Q: What does SCAN give for a (001) slab of KF (#225) (5.3 Å thick film)?
A: The ionization energy is 6.34 eV.
Experiment gives KF (Fm-3m) an ionisation energy of 10.44 eV (photoelectric threshold).

Q: What does optB88-vdW give for a two-dimensional crystal of AgNO2 (#44) (2 ML)?
A: The ionization energy is 6.64 eV.

Task: estimate the PBE0@PBE result for a (010) slab of Cd2HgSTe2 (#44) (8.9 Å thick film).
Answer: ionization energy 6.05 eV

Task: estimate the HSE06@PBE result for a (010) slab of Ta2O5 (#59) (19.5 Å thick film).
Answer: ionization energy 6.81 eV

Q: What does LDA give for a two-dimensional crystal of CdSnCl4 (#12) (2 ML)?
A: The ionization energy is 7.01 eV.

Task: estimate the revPBE result for the (101) surface of LaBiOSe2 (P4/nmm) (7.9 Å film).
Answer: ionization energy 4.11 eV

Q: What does PBE give for the (10-10) surface of Sr2MgH6 (P-3m1) (4.7 Å film)?
A: The ionization energy is 2.45 eV.

Q: What does HSE06@PBE give for a (010) slab of CdSb-type ZnAs (7.3 Å thick film)?
A: The ionization energy is 5.32 eV.

Task: estimate the r2SCAN result for a (11-20) slab of InGaAsSb (#160) (4.3 Å thick film).
Answer: ionization energy 5.27 eV

Q: What does LAK give for the (11-20) surface of TlBiSe2 (R-3m) (10.8 Å film)?
A: The ionization energy is 4.58 eV.

Q: What does SCAN give for a (10-10) slab of Sc2InN3 (#164) (11.1 Å thick film)?
A: The ionization energy is 3.76 eV.

Task: estimate the HSE06@PBE result for the (001) surface of KO4Cl (Pnma) (10.9 Å film).
Answer: ionization energy 8.82 eV

Q: What does HSE06 give for a (11-20) slab of NaAgClBr (#160) (8.3 Å thick film)?
A: The ionization energy is 6.67 eV.

Q: What does PBE give for a (001) slab of rock-salt AgCl (11.2 Å thick film)?
A: The ionization energy is 5.61 eV.
In the lab, AgCl (Fm-3m) shows an ionisation energy of 6 eV (photoemission threshold).

Q: What does HSEsol give for a (001) slab of rock-salt LiCl (5.1 Å thick film)?
A: The ionization energy is 8.12 eV.

Task: estimate the PBEsol result for the (100) surface of KLaTiO4 (P4/nmm) (3.8 Å film).
Answer: ionization energy 5.36 eV

Task: estimate the HSE06@PBE result for a two-dimensional crystal of HfNBr (#59) (3 ML).
Answer: ionization energy 6.78 eV

Task: estimate the PBEsol+D3(BJ) result for the (10-10) surface of wurtzite HgS (P63mc) (14.4 Å film).
Answer: ionization energy 5.57 eV
As measured, HgS (phase not stated) has an ionisation energy of 5.9 eV (photoelectric threshold).

Q: What does PBE give for a (11-20) slab of ScAlAs2 (#166) (7.6 Å thick film)?
A: The ionization energy is 4.28 eV.

Q: What does LDA give for a (11-20) slab of Al2CS (#160) (6.9 Å thick film)?
A: The ionization energy is 5.09 eV.

Q: What does PBEsol give for a (001) slab of Zr2N2O (#62) (8.4 Å thick film)?
A: The ionization energy is 5.43 eV.

Q: What does LDA give for a (100) slab of Na4ZrCO6 (#5) (14.0 Å thick film)?
A: The ionization energy is 4.75 eV.

Task: estimate the PBE result for a (100) slab of GaAl4P5 (#119) (5.8 Å thick film).
Answer: ionization energy 5.57 eV

Q: What does PBE give for the (001) surface of open-framework Si (Si24) (Cmcm) (12.8 Å film, hydrogen-capped)?
A: The ionization energy is 4.44 eV.